Calculated properties

r2SCAN+rVV10 gives wurtzite AlN with 25% Y on the cation sublattice, the Y atoms filling neighboring basal planes in turn (stress-free conditions, Al$_{36}$Y$_{12}$N$_{48}$ computational cell, 48 formula units reversing polarization by the lowest-barrier unconstrained path located) a V‡ per cation site of 24.30 Å^3, a transition-state c/a ratio of 1.635 and a calculated electronic band gap (at the transition state) of 2.72 eV.
r2SCAN+rVV10 on rev-vdW-DF2 geometries gives an ordered monolayer of the sulfonic acid C4H10O3S (R-SO3H → RSO3* + ½ H2, R = butyl) on bare NiAl(110) (remark: this kind of calculation missed its lab check) a most favorable packing density by energy per molecule (3.46 or 4.33) of 3.46 molecules/nm².
rev-vdW-DF2 predicts that an ordered monolayer of the sulfonic acid C18H38O3S (R-SO3H → RSO3* + H*, R = octadecyl, H* on a surface anion) on adsorbate-free β-phase Ga$_2$O$_3$(010) (remark: this kind of calculation missed its lab check) has an optimal packing density among 1.46, 2.91 and 4.37 (lowest energy per molecule) of 1.46 molecules/nm².
LAK ΔSCF on r2SCAN geometries gives an O atom (neighbours Zn at 2.05 Å (which has 4 O), In at 2.08 Å (5 O), In at 2.13 Å (5 O), Zn at 2.21 Å (4 O); 2.48 Å from the defect) at an O vacancy (charge +2; the missing O was bonded to 2 In and 1 Zn; nearest metals Zn at 2.2 Å, In at 2.3 Å, In at 2.4 Å, Zn at 2.7 Å and In at 3.0 Å) in In-Ga-Zn oxide (amorphous, 3:1:2 metal atomic ratio) (remark: not checked against measurements; a learned potential made the glass; includes a lasting rearrangement of the glass; without the cell's charged background, about 0.2 eV higher per unit of positive charge) a ΔE$_B$(O 1s) with respect to the pristine-film O average of 0.12 eV.
r2SCAN+rVV10 gives the ligand transfer F* + AlCl(CH3)2 → Cl* + AlF(CH3)2, which hands Cl to a top In atom (originally bonded to 3 O and 3 F) on bixbyite-structure In$_2$O$_3$(111) fluorinated to 3.4 F per nm² (in-plane supercell area: 1.78 nm2) (remark: not checked against measurements) a ΔE (separated reactants → separated products) of -0.60 eV, a reaction energy to the adsorbed products, referenced to the separated reactants, excluding desorption of -2.88 eV and a product desorption energy of 2.28 eV.
ωB97M-V//r2SCAN+rVV10 predicts that the reaction Ga(CH3)3(g) → Ga(CH3)2* + CH3* (dissociative adsorption; Ga(CH3)2 goes to the Sb atom and CH3 to the Al atom) at two bonded surface atoms (bare Al and bare Sb) on adsorbate-free AlSb(110) (1.61 nm² simulation cell) (remark: not checked against measurements) has an E$_{rxn}$ (product vs. separated reactants) of -1.66 eV.
LAK on r2SCAN+rVV10 geometries gives HfS2 (P-3m1) with Re on 2.08% of the Hf sites (3.1×10²⁰ cm⁻³) (bulk layered crystal, periodic array of neutral dopants, at the undoped r2SCAN+rVV10 lattice, no spin-orbit coupling) (remark: not checked against measurements) a doping-induced shift of the lowest sublevel of the split E$_c$ (minority spin, ↓) of -0.058 eV, a minority-spin spectral weight of the lowest CBM sublevel of 72 %, a doping-induced conduction-band-edge shift ΔE$_c$ for the second-lowest split component (minority spin) of 0.064 eV and a minority-spin spectral weight of the second-lowest CBM sublevel of 24 %.
r2SCAN + one-dimensional multiphonon theory with HSE06 coupling predicts that a Mn substitutional on Si (MnSi) in sinoite (Si$_2$N$_2$O) (total magnetization (μB): 2 for q = +1, 3 for q = 0) (remark: from an extrapolated curve; such values missed their lab check badly, and real capture can be far faster) has a hole-capture cross section of the 0 charge state at room temperature, direct multiphonon process of 1.4e-15 cm².
harmonic transition-state theory on RPBE//rev-vdW-DF2 predicts that the reaction Ir(hfac)(CO)2* → Ir(hfac)(CO)* + CO* on Ir(111) precovered with 5.6 CO per nm² (1.61 nm² cell, hfac: hexafluoroacetylacetonate) (remark: may be too fast, as any rise to the separated fragments isn't counted; the reactant is unbound in this method, so this means little) has a log10(k$_f$/s⁻¹) at 200 °C of 9.2, a log10(k$_f$/s⁻¹) at 300 °C of 9.8 and a log10(k$_f$/s⁻¹) at 400 °C of 10.3.
HSE06 predicts that Cd on Ga's site next to In on Ga's site in wurtzite GaN (P63mc) (charge 0, spin 1/2, about Cs symmetry, nucleus: Cd with 4 N at 2.14 to 2.25 Å, part of the defect, 2.25 Å from the atom with the most spin) has a net unpaired spin inside the atomic Voronoi polyhedron of 0.043 electrons, a site-projected net spin of s character (PAW sphere) of -0.017 electrons, a l = 1 component of the spin population in the atom's PAW sphere of 0.022 electrons, a d-orbital spin population in the atom's PAW sphere of 0.046 electrons and a f-orbital spin population in the atom's PAW sphere of 0.003 electrons.
LAK ΔSCF on r2SCAN geometries gives an added Ti atom (bonded to 4 O at 1.77 to 1.89 Å; 2.6 Å into the amorphous SiO2 from the electrode's outer plane) at Ti on Si's site (2.6 Å into the amorphous SiO2 from the electrode's outer plane) in a stack of Ru(0001)/a-SiO$_2$/Ru(0001) stack with 1.1 extra O atoms per nm² (remark: atoms' shifts narrowly missed their lab check; one small model of the interface; a final state screened by an electron from the metal, up to 1 eV under the poorly screened one; the oxide's binding energies are probably too high) a Ti 2p3/2 CEBE (zero at E$_F$, scale calibrated to one measured line) of 456.23 eV.
rev-vdW-DF2 on r2SCAN+rVV10 geometries gives one NO molecule in TiSi$_2$O$_6$ (amorphous) (at one cell's bottleneck, in a ring of 2 Ti, 4 Si and 6 O atoms, centred 1.88 Å from the nearest atom of the undisturbed glass, closest contact N to O 2.46 Å) (remark: not checked against measurements; a learned potential made the glass; the search can miss sites where the gas takes an electron or reacts; counted from a lower form of the glass) a diffusion barrier (highest point on the lowest-barrier path through the glass, relative to the lowest-energy site) of 1.14 eV.
optB88-vdW on rev-vdW-DF2 geometries predicts that an ordered monolayer of the sulfonic acid C6H6O3S (R-SO3H → RSO3* + ½ H2, R = phenyl) on bare Pt(111) (5 molecules per nm², 2 per cell) (remark: not checked against measurements; noisy by about 0.05 eV) has a Φ$_{bare}$ of 5.98 eV.
HISS predicts that As on Ga's site with added H near the interface of Al2O3 on cation-terminated In0.5Ga0.5As(001) (d = 0.6 Å into In$_{0.5}$Ga$_{0.5}$As, measured from interface 1 (Al$_2$O$_3$ on the upper, cation-terminated (001) face of In$_{0.5}$Ga$_{0.5}$As)) (remark: one site in one model; the passivant doesn't stay bonded at the defect; includes a wider rearrangement of the stack; the same calculation in HSE06 missed its lab check) has a thermodynamic charge-state transition energy (+3/+1) from the valence band top of In$_{0.5}$Ga$_{0.5}$As of 0.02 eV.
r2SCAN-D4//ωB97X-D3(BJ) predicts that the product complex of the gas-phase protolysis Ru(CH2CHCH2)2(cod) + HCl → Ru(CH2CHCH2)(cod)Cl + CH3CHCH2 (singlet; cod: 1,5-cyclooctadiene) (remark: not checked against measurements) has a ΔH(298 K) relative to separated reactants of -66.5 kJ/mol.
rev-vdW-DF2//r2SCAN+rVV10 predicts that the reaction In(CH3)3(g) → In(CH3)2* + CH3* (dissociative adsorption; In(CH3)2 goes to the P atom and CH3 to the In atom) at two bonded surface atoms (bare In and bare P) on clean InP(110) slab (computational cell spanning 1.47 nm^2) (remark: not checked against measurements) has an adsorption energy prior to reaction (negative values indicate binding) of -1.16 eV.
G0W0@ωB97X-D3(BJ)//ωB97X-D3(BJ) gives gaseous RhCp(CO)(NCMe) (name: (acetonitrile)(carbonyl)(cyclopentadienyl)rhodium) (remark: not checked against measurements) an ionization energy of occupied level 1, counted from the highest, degenerate levels grouped of 6.2 eV, an ionization energy of occupied level 2, counted from the highest, degenerate levels grouped of 7.2 eV, an ionization energy of occupied level 3, counted from the highest, degenerate levels grouped of 7.9 eV, an ionization energy of occupied level 4, counted from the highest, degenerate levels grouped of 8.6 eV, an ionization energy of occupied level 5, counted from the highest, degenerate levels grouped of 9.0 eV and an ionization energy of occupied level 6, counted from the highest, degenerate levels grouped of 9.5 eV.
r²SCAN predicts that an H atom (of a hydroxyl; nearest O at 0.981 and 2.53 Å; its O has Zn at 2.08 Å (which has 5 O), In at 2.17 Å (6 O), In at 2.32 Å (6 O)) at interstitial H (charge -1; as a hydroxyl; nearest metals In at 2.2 Å, In at 2.5 Å, Zn at 2.5 Å, In at 2.9 Å and Zn at 3.2 Å) in amorphous In-Zn oxide (In:Zn = 2:1) (remark: such values missed their lab check, which had only other elements; a learned potential made the glass; it may ionize in a larger cell; metals trap two of the electrons, and in HSE06 such forms are almost never as stable as charge +1) has a C_Q(²H) of 0.263 MHz and an asymmetry η$_Q$ of the quadrupole coupling tensor of 0.07.
PBE0-D3(BJ)/SMD//B3LYP-D4 with no outer waters gives the aqueous conversion of [Ti(SO4)(H2O)5]⁺ (octahedral, doublet, ligand bound by 1 sulfuryl O) to [Ti(HSO4)(OH)(H2O)4]⁺ (octahedral, doublet, ligand bound by 1 sulfuryl O, protonated at sulfuryl O) (balanced by liquid water; ligand, in any protonation state: sulfate) (remark: not checked against measurements) a standard ΔG at 25 °C of 15.1 kJ/mol.
a mean-field microkinetic model on r2SCAN+rVV10//rev-vdW-DF2 (worse than guessing on published processes) gives thermal ALD of Al3Sc on Al/Sc-terminated Al3Sc(111) from Sc(Me-amd)Cp2, then Al(N(CH3)2)3, then H2 (doses: 10 Pa for 2 s then 100 Pa for 10 s then 100 Pa for 10 s, with 5 s purges, Me-amd: N,N'-dimethylacetamidinate) (remark: this model missed its lab check; the model has no sink for the precursor's carbon, so any that stays limits growth; saturation is unsure, as dense layers rebuild the surface; no growth of Al3Sc, with solid ScN favoured; that may be false, as this functional puts deposition too far uphill; not yet steady) a net number of Sc atoms deposited per unit area per cycle at 400 °C of 0.034 atoms/nm².
HSE06 ΔSCF on r2SCAN+rVV10 geometries gives a C atom (bonded to 3 H and Si; one of 3 alike) of intact adsorbed SiMe3Cl on fluorinated hexagonal (wurtzite) ZnO(10-10) with a surface F density of 11.9 nm⁻² (adsorption density 0.75 nm⁻²) (remark: its lab check passed, but had no case like this; the surface is metastable, as it has a lower form; at best metastable, as a reacted form is lower; a bond of the surface opens) a C 1s core ionization energy (relative to the vacuum level of the surface with no adsorbate, calibrated using one experimental peak) of 290.84 eV.
r2SCAN+rVV10 with HSE06 band edges predicts that an Ag substitutional on Al (AgAl) in cubic ordered In$_{0.75}$Al$_{0.25}$As (P-43m) (alloy with an ordered atomic arrangement) (remark: spin-orbit coupling matters here, and is left out; less sure for a partly filled d or f shell) has a (-2/-1) defect level above the top of the valence band of 0.58 eV and a (-2/-1) defect level below the bottom of the conduction band of 0.46 eV.
r2SCAN+rVV10 predicts that a ferroelectric o-phase (Pca21) Hf$_{0.5}$Zr$_{0.5}$O$_2$ (001) layer between two grounded Ni (111) contacts (abrupt monodomain MFM stack, ordered alloy of 8 cation layers, fcc Ni strained to the ferroelectric's lattice, P with respect to cubic fluorite, layers numbered from tail to head of P) (remark: not checked against measurements) has an out-of-plane polar cation–anion displacement in cation layer 2 of 0.31 angstrom, an out-of-plane polar cation–anion displacement in cation layer 3 of 0.32 angstrom, an out-of-plane polar cation–anion displacement in cation layer 4 of 0.32 angstrom, an out-of-plane polar cation–anion displacement in cation layer 5 of 0.32 angstrom, an out-of-plane polar cation–anion displacement in cation layer 6 of 0.33 angstrom and an out-of-plane polar cation–anion displacement in cation layer 7 of 0.35 angstrom.
r²SCAN predicts that the (111) surface of CdSe (F-43m) (21.2 Å slab, relaxed in the 1×1 cell, cut between atomic planes 2.65 Å apart, with Cd outermost on one side and Se on the other, on the side cut with Se outermost, for the Cd atom 0.82 Å below the outermost atom) (remark: may depend on the slab's thickness) has an atomic displacement along the outward surface normal from the bulk-truncated position of 0.07 angstrom, an in-plane shift Δr$_∥$ from the bulk lattice site of 0.00 angstrom, a QTAIM atomic charge of 0.78 e and a d$_{min}$(Cd-Se) of 2.634 angstrom.